amorphous InGaZnO4 with a low mass density of 5.24 g cm⁻³, O atom (neighbours Zn at 1.99 Å (which has 4 O), Zn at 2.08 Å (4 O), In at 2.10 Å (5 O), In at 2.19 Å (6 O)), defect-free, melt-quenched sample 6 / DFT (r2SCAN) (remark: not checked against measurements; a learned potential made the glass) / initial-state ΔBE(O 1s) vs. the O mean in the defect-free film: 0.14 eV
the hcp Ru(0001) / FeB-type HfSi(010) junction, listed from the bottom up, matched at 12:2 surface cells, strained by up to 1.7%, each crystal's close-packed rows turned from the last one's by 1° / DFT (PBEsol) (remark: the same calculation in r2SCAN missed its lab check; an idealized interface) / work of adhesion between bottom Ru and top HfSi: 4.06 J/m²
Si2Cl6 adsorbed on dehydrated a-SiO2 with strained, exposed Si sites and a free OH density of 1.4 nm⁻², adsorbed as the whole molecule, 0.69 per square nanometre / HSE06-D3//r²SCAN+rVV10 (remark: the same calculation in r2SCAN+rVV10 missed its lab check; one small patch, and a learned potential made the glass; the surface is metastable, as it has a lower form; at best metastable, as a reacted form is lower in r2SCAN+rVV10) / adsorption energy (negative if bound): -0.95 eV
gas-phase dissociative ionization e⁻ + TaF5(OMe2) → TaF4(OMe2)⁺ + F + 2 e⁻ / B2GP-PLYP-D3(BJ)//ωB97X-D3(BJ) (remark: not checked against measurements) / thermochemical reaction threshold ΔE(0 K): 12.53 eV
wurtzite aluminum nitride in P63mc, zirconium incorporated on the aluminum sublattice (Zr_Al) / r²SCAN with HSE06 band edges (remark: less sure for a partly filled d or f shell; the host's gap may be too narrow; this method missed its lab check) / E(+1/0) - E_VBM: 4.71 eV / E_CBM - E(+1/0): 0.89 eV / E(0/-1) - E_VBM: 5.27 eV / E_CBM - E(0/-1): 0.33 eV
bare Mo(110) vs. a-SiO2 (4.1 OH/nm²), initial uptake of MoCl5 after the inhibitor bis(dimethylamino)dimethylsilane (100 Pa; a layer with a one-molecule gap in each cell wherever it stays), p_precursor = 10 Pa / transition-state theory on optB88-vdW//r²SCAN+rVV10 (no better than guessing on published processes) (remark: r2SCAN+rVV10 missed its lab check on sticking probabilities; first steps on ideal surfaces, not a film's selectivity; one patch of a glass that a learned potential made; the slab has a lower form; this approach missed its lab check on selectivity; uptake on Mo(110) is rough) / orders of magnitude by which uptake on Mo(110) is faster than on SiO2 at 250 °C: 4.1
4H-silicon carbide, boron in an interstitial position (B_i), 4H polytype, charge 0, spin 1/2, about Cs symmetry, nucleus: C with 1 B at 1.39 Å and 2 Si at 1.77 Å, with the most spin / hybrid DFT (HSE06) (remark: this charge is never the stable one) / carbon-13 contact hyperfine coupling: 61.4 MHz / axial component b of the carbon-13 hyperfine tensor (A∥ = a + 2b): 44.4 MHz / N↑ − N↓ in the atom's Voronoi cell: 0.459 electrons / l = 0 projected spin population in the atom's PAW sphere: 0.017 electrons / site-projected net spin of p character (PAW sphere): 0.246 electrons
amorphous Si2N2O with 1.7 NH2, 3.4 OH and 3.4 NH per nm², reaction NH2* + aniline → NHPh* + NH3, 1.18 nm² cell, gas at 10 Pa / transition-state theory on rev-vdW-DF2//r²SCAN+rVV10 (remark: this method missed its lab check on sticking probabilities; a lower path may exist; its edge-sharing tetrahedra may be unusually reactive; one patch of a glass that a learned potential made; the slab has a lower form) / activation energy for reaction out of the adsorbed state from the Arrhenius equation at 250 °C: 1.48 eV / log10 of the first-order rate constant for reaction of the adsorbed species, in s⁻¹, at 250 °C: -2.9 / log10(k_rev/s⁻¹) at 250 °C: -1.7 / log10 of the reaction probability per surface collision at 250 °C: -13.9
HCl/β-Si3N4(0001) with 6.0 NH2 and 6.0 NH per nm², adsorbed as the whole molecule, 0.67 per square nanometre / RPBE-D3//r²SCAN+rVV10 (remark: not checked against measurements; at best metastable, as a reacted form is lower in r2SCAN+rVV10) / adsorption energy (negative if bound): -0.15 eV
Y + Mo system (two neutral atoms in free space), head-on impact, CM-frame energies, lowest electronic state obtained / scalar-relativistic PBE0 (remark: not checked against measurements) / r_min(E = 1000 eV): 0.656 angstrom / r_min(E = 3000 eV): 0.4679 angstrom
the reaction Sc(C2H4)Cl2* → ScCl2* + C2H4* on Al/Sc-terminated Al3Sc(111) / harmonic transition-state theory on optB88-vdW//rev-vdW-DF2 (remark: the same calculation in rev-vdW-DF2 missed its lab check on barriers) / log₁₀ of the forward rate constant k_f (s⁻¹) at 200 °C: 9.7 / log₁₀ of the forward rate constant k_f (s⁻¹) at 300 °C: 10.5 / log₁₀ of the forward rate constant k_f (s⁻¹) at 400 °C: 11.1 / base-10 logarithm of the per-site reverse rate constant in s⁻¹ at 300 °C and unit coverages: 10.2
adsorbed IrH(PF3)3 on Al/Ir-terminated IrAl(110) / RPBE//rev-vdW-DF2 (remark: the same calculation in rev-vdW-DF2 missed its lab check) / formation energy taking Ir(s), HF(g), PH3(g) and H2(g) as the reference states: -5.20 eV
a-InGaZnO (In:Ga:Zn = 3:1:2), O atom (bonded to 3 In; 3.54 Å from the defect) at an O vacancy (charge +2; the missing O was bonded to 1 In, 1 Ga and 2 Zn; nearest metals Zn at 2.0 Å, Zn at 2.3 Å, In at 2.6 Å, Ga at 2.6 Å and In at 3.3 Å) / HSE06 on r²SCAN geometries (remark: such values missed their lab check; a learned potential made the glass) / ¹⁷O C_Q: 4.91 MHz
layered hexagonal (held flat) AlN with Ca on 4.17% of the cation sites and Si on 4.17% of the cation sites, stress-free, one quasi-random Al44Ca2Si2N48 cell / DFT (PBEsol) (remark: not checked against measurements) / relative energy with respect to the wurtzite phase: 203.3 meV per formula unit
Ru(0001), with a quarter layer of O in hcp hollows (2×2), surface O atom (bonded to Ru, and to Si of the adsorbate; 0.8 Å above the adsorbate-free surface's top heavy atom) beside reacted SiH3Cl (split into ClHSi (on O and Ru) and 2 × H (on Ru)), coverage 0.99 per nm² / r²SCAN+rVV10 (remark: other products may be lower) / O–Ru bond length: 2.04 angstrom / r(O_surf–Si_ads): 1.62 angstrom
ruthenium aluminide in Pm-3m, O atoms randomly occupying interstitial sites, N_defects/N_sites = 11.8/100, static ions, directional average / LDA + Kubo-Greenwood on PBEsol geometries (remark: not checked against measurements; over 15% unsure, as the sampled cells differ) / ρ_res: 157 micro-ohm cm / ρ_res/c (c = defect concentration): 13 μΩ cm per % of sites
diamond cubic Si in Fd-3m, Sn on Si's site next to interstitial F, charge 0, spin 1/2, about Cs symmetry, nucleus: Si with 3 Si at 2.33 Å and 1 Sn at 2.51 Å, 2.51 Å from the atom with the most spin / r²SCAN on HSE06 geometries (remark: this charge is never the stable one; probably depends on the cell's size) / N↑ − N↓ in the atom's Voronoi cell: 0.043 electrons
the gas-phase ligand exchange SiHCl3 + Zn(C2H5)2 → SiHCl2CH2CH3 + Zn(C2H5)Cl / ωB97X-D3(BJ) / entropy change from separated reactants to the transition state on the singlet potential energy surface at 298 K and 1 bar: -185.8 J/(mol K) / ZPE correction to the singlet barrier height measured from the isolated reactants: 3.3 kJ mol⁻¹
an isolated pair of neutral Al and Ca atoms, lowest electronic state found, head-on collision, by centre-of-mass energy / scalar-relativistic LDA (remark: not checked against measurements) / r_min(E = 1000 eV): 0.4245 angstrom / r_min(E = 3000 eV): 0.2636 angstrom
elementary step SiBr3CH3* + * → SiBr2CH3* + Br* on Mo3Si(110) with Si termination / rev-vdW-DF2 (remark: DFT didn't follow the whole path) / length of the breaking Si-Br bond in the transition state: 2.36 angstrom / TS imaginary mode frequency with a frozen slab (absolute value): 84 1/cm / net Bader charge of the adsorbate at the transition state: -0.18 e / ΔZPE‡ (forward): -0.01 eV
half-Heusler MgAuSn in F-43m, r²SCAN geometry / r²SCAN + SOC + Boltzmann transport with a constant mean free path (remark: not checked against measurements) / transverse Lorentz-force magnetoresistance Δρ/ρ (mean over three axes, B × MFP = 100 T nm): 0.63 % / transverse Lorentz-force magnetoresistance Δρ/ρ (mean over three axes, B × MFP = 1000 T nm): 22 % / orbital Δρ_∥/ρ_0 averaged over three axes at Bℓ = 100 T·nm: 0.67 % / orbital Δρ_∥/ρ_0 averaged over three axes at Bℓ = 1000 T·nm: 17 %
Mo(110) (clean surface), reaction AlEt3 → AlEt2* + Et* (AlEt3 = triethylaluminium) at a full inhibitor layer of (dimethylamino)trimethylsilane (bound by SiMe3(NMe2) → SiC5H14N* + ½ H2; 2.0 per nm²), 1.54 nm² supercell / r²SCAN+rVV10 (remark: not checked against measurements; the inhibitors move aside, over an unknown barrier) / E_TS relative to the separated reactants: -1.37 eV / activation barrier from the adsorbed state: 0.19 eV / TS energy on the inhibited surface relative to that on the uninhibited surface, each at its best site: 1.12 eV / E(adsorbed products) − E(separated reactants): -2.31 eV
gas-phase reaction H2O + cyclo[CH2SiH2CH2SiH2] → CH3SiH2CH2SiH2OH, second reactant: a molecular model of a carbosilane ring of two Si; surface modeled: a low-k organosilicate / ωB97X-D3(BJ) / H···O separation in the product after cleavage of this bond: 2.65 angstrom / Mayer's bond order for the ruptured hydrogen-oxygen bond in the reaction product: 0.00 / r(H–C) for the bond formed in the product: 1.10 angstrom / BO_Mayer(H–C) of the new bond in the product: 0.93 / r(Si–O) for the bond formed in the product: 1.66 angstrom / BO_Mayer(Si–O) of the new bond in the product: 1.15
zinc-blende Ge0.5Si0.5, ruthenium incorporated on the silicon sublattice (Ru_Si), modeled as ordered, uncharged defect / r²SCAN + T-matrix and Boltzmann transport (remark: this method missed its lab check; the real, disordered material conducts heat much less well) / κ_lat(300 K) at a defect concentration of 1×10¹⁷ cm⁻³: 127 W/(m K) / κ_lat(300 K) at a defect concentration of 1×10¹⁸ cm⁻³: 124 W/(m K) / lattice thermal conductivity κ_l (300 K, 1e19 defects/cm³): 102 W/(m K) / lattice thermal conductivity κ_L (300 K, 1e20 defects/cm³): 55.1 W/(m K) / lattice part of the thermal conductivity at room temperature with 1 × 10²¹ defects per cm³: 21.2 W/(m K)
Ruddlesden-Popper Sr3Ti2O7 with 1 Pb for Sr in 2 formula units, stress-free, space group P1, the ideal Ruddlesden-Popper cell's axes a ≤ b / DFT (PBEsol) (remark: not checked against measurements) / unit cell parameter a: 3.886 angstrom / unit-cell edge length b: 3.897 angstrom / c-axis lattice constant: 20.315 angstrom / V_f.u.: 153.80 Å^3 / mean octahedron–anion–octahedron bond angle: 176.1 ° / maximum absolute deviation of the lattice angles α, β, γ from 90°: 0.5 °
a Si dangling bond (backed by two Si and one O) near the interface of Al2O3 on Si(001), 0.6 Å into the Si from interface 2, the lower (001) face of Si against Al2O3, total charge +1, reaction: Si-H → bare Si + H in a nearby bond / r²SCAN + transition-state theory with a kT/h prefactor (remark: one path at one site in one model; the same calculation in HSE06 missed its lab check) / log10 k_−1 (k_−1 in s⁻¹, reverse step, ZPE-corrected) at 125 °C: 6.5 / log10 k_−1 (k_−1 in s⁻¹, reverse step, ZPE-corrected) at 400 °C: 9.4
bare rutile SnO2(110), reaction Sn(HCOO)4* + 4 H* (on O) → Sn vacancy holding 4 H + Sn(HCOO)4(g) at a top Sn atom (originally bonded to 5 O), 1.29 nm² cell / ωB97M-V//r²SCAN+rVV10 (remark: not checked against measurements; a state may be metastable; sensitive to the slab's thickness; the last uptake includes an O atom's return to its site) / desorption energy (E_des) of the etch product: 3.52 eV
t-Hf0.5Zr0.5O2 (110) slab in vacuum (P42/nmc, 6 cation layers), Miller indices referred to a 3.6 × 3.6 × 5.2 Å cell, alternating Hf and Zr planes, under -3% biaxial strain, clean surfaces / one-shot HSE06 on r²SCAN+rVV10 orbitals and geometries (remark: this method missed its lab check; it may have no barrier to the lower form; only metastable; the k-mesh can miss a band edge) / ionization energy from the bulk VBM averaged over both surfaces: 9.00 eV
B3 aluminum antimonide, tellurium incorporated on the antimony sublattice (Te_Sb), +1 charge state, 1 × 10²⁰ defects per cm³, excluding phonon scattering by free carriers / r²SCAN + T-matrix and Boltzmann transport (remark: this method missed its lab check on dopants that give free carriers; the defect's scattering is probably a little low) / mode-averaged phonon-defect scattering rate at ν = 0.5 THz: 0.0020 ns⁻¹ / mode-averaged phonon-defect scattering rate at ν = 1 THz: 0.041 ns⁻¹ / mode-averaged phonon-defect scattering rate at ν = 1.5 THz: 0.63 ns⁻¹ / mode-averaged phonon-defect scattering rate at ν = 2 THz: 3.0 ns⁻¹ / mode-averaged phonon-defect scattering rate at ν = 3 THz: 2.5 ns⁻¹
RuCp2 adsorbed on bare MgO(100), adsorbed as the whole molecule, 0.71 per square nanometre / r²SCAN+rVV10 (remark: not checked against measurements) / adsorption energy (negative if bound): -0.58 eV
monoclinic gallium oxide, interstitial manganese (Mn_i) diffusion, path: the lowest for long-range travel along one line, charge +2 / DFT (r2SCAN) (remark: a rival form or path lies close; the supercell may bias an open shell's anisotropy; not checked against measurements) / E_m(ΔV/V_0 = -1.5%, hydrostatic strain): 0.550 eV / E_m(ΔV/V_0 = +1.5%, hydrostatic strain): 0.675 eV / hopping barrier for (001) biaxial strain of +2%: 0.475 eV / E_m under [100] uniaxial stress at -1% strain: 0.656 eV / E_m under [100] uniaxial stress at +1% strain: 0.571 eV
monoclinic P21/c ZrO2 with 6.25% cation-site Cd doping and 3.12% of O sites vacant for charge compensation, relaxed lattice parameters and positions (zero stress), one Zr30Cd2O62 SQS, no configurational averaging / DFT (LDA) / average low-frequency dielectric constant at constant strain: 19.0 / lowest principal static dielectric constant at constant strain: 16.3 / intermediate principal clamped static permittivity ε^S: 19.9 / highest principal static k value at fixed strain: 20.9